formula  symmetry  system  functional  remark  result
orthorhombic CsIn(AsO₄)F  Pna2₁  -  HSEsol  -  net magnetic moment μ 0.00 μ_B/atom
orthorhombic cobalt gallium germanide Co₃GaGe₃  F222  double counting: fixed, bands: r2scan, kelvin: 600  r2SCAN+DMFT at 600 K with a fixed double counting, paramagnetic  -  DMFT spectral gap in the paramagnetic state 0.0 eV; DMFT mass renormalization 1.23; linear specific-heat coefficient γ (DMFT, per f.u.) 1.8 mJ/(mol K²); largest long-time local moment (z component, paramagnetic DMFT) 0.04 μB; largest single-axis instantaneous local moment from dynamical mean-field theory 1.35 μB
trigonal yttrium zinc germanide YZn₄Ge₂  P-3m1  -  r²SCAN  -  mean atomic volume 19.4 Å³/atom
La3Cr2N6  I4/mmm  double counting: fixed, bands: r2scan, kelvin: 600  r2SCAN+DMFT at 600 K with a fixed double counting, paramagnetic  -  DMFT spectral gap in the paramagnetic state 0.0 eV; largest long-time local moment (z component, paramagnetic DMFT) 0.68 μB; largest single-axis instantaneous local moment from dynamical mean-field theory 1.95 μB
hexagonal intermetallic Mn₃Al  P6₃/mmc  -  r²SCAN  -  net magnetic moment μ 0.96 μ_B/atom
Li8Mn3Ge4O15  Cm  -  r2SCAN+U  -  Young's modulus 97 GPa
LaNdMn2As2Te2  Pmm2  -  the RPA on the spins' coupling (on r2SCAN+U's orbitals)  -  energy of antiparallel relative to parallel spins in the random phase approximation -267 meV per magnetic atom
monoclinic vanadium tungsten oxide V₂WO₇  P2₁  -  r2SCAN+U+rVV10  the magnetic order is undecided  highest magnetic moment on any atom 0.92 μB
monoclinic intermetallic Ti₅Mn₈  Cm  (001) face  r²SCAN  -  E_surf 2.28 J m-2
Bi2ZrO6  P312  -  r²SCAN  -  modulus of rigidity 55 GPa; Young's modulus 146 GPa
GaMo3O6  P-1  -  r²SCAN  -  formation energy per atom -1.80 eV/atom
cubic P₄O₁₀  I-43m  -  r²SCAN  -  net magnetic moment μ 0.00 μ_B/atom